Computed values

| compound | space group | case | expt. | functional | calculated band gap [eV] |
|---|---|---|---|---|---|
| BaFeGeO₆ | #149 | - | - | PBEsol+DMFT | 0.00 |
| Li₂HgGeTe₂S₂ | #5 | - | - | M06 | 2.57 |
| HfZrN₂O | #107 | - | - | HSE06 hybrid DFT | 2.86 |
| HfGe₂SiO₈ | #71 | - | - | DFT-LDA | 2.39 |
| Pu2Rh2In | P4/mbm | +0.8% uniaxial strain along [100] | - | r2SCAN meta-GGA | 0.00 |
| SrMgSi | #62 | -1% axial strain in the [100] direction | - | DFT (PBEsol) | 0.00 |
| Rb₂I₃BrF₂ | #38 | ordered Amm2 structure with 0% unlike-atom pairs | - | HSE06 hybrid DFT | 2.03 |
| Ir₂AgRu₄ | #44 | - | - | r2SCAN meta-GGA | 0.00 |
| ScGa₂AlN₄ | #25 | - | - | r2SCAN+rVV10 | 2.91 |
| BiTaS₄ | #52 | - | - | HSEsol | 0.53 |
| NpPt | #63 | under biaxial strain of +1% in the (001) plane | - | r2SCAN meta-GGA | 0.00 |
| α-gallium sesquioxide | #167 | - | band gap 5.1 eV (α, corundum) | B3PW91 | 4.84 |
| BiGa2AlN4 | Ama2 | - | - | revPBE0 | 1.69 |
| CdBe₄S₃Te₂ | #44 | - | - | TPSSh | 1.53 |
| Ti₂RuNi₂Si₅ | #123 | - | - | HSEsol | 0.00 |
| Ni₈Li | #139 | - | - | r2SCAN meta-GGA | 0.00 |
| PbSrInSbO₆ | #216 | - | - | r2SCAN meta-GGA | 2.20 |
| Pt₅NiPd₄ | #123 | cell parameters taken from Pt₅NiCu₄ | - | TASK | 0.00 |
| In₇GaSe₄S₄ | #156 | under 0.5 GPa pressure | - | evGW0@PBEsol | 1.33 |
| Na2HgSiS3Se | Cm | - | - | DFT-LDA | 0.97 |
| carbon bisulfide | #167 | under 1 GPa pressure | - | GW (G0W0@r2SCAN) | 5.35 |
| SrBiFeNbO₆ | #146 | ε_biax = -2.25% in the (0001) plane, all other strains zero | - | HSE06 hybrid DFT | 2.14 |
| RbReO₃Cl | #11 | - | - | r2SCAN meta-GGA | 0.00 |
| TiWSe₄ | #10 | cell parameters taken from HfWSe₄ | - | HSE06 hybrid DFT | 0.00 |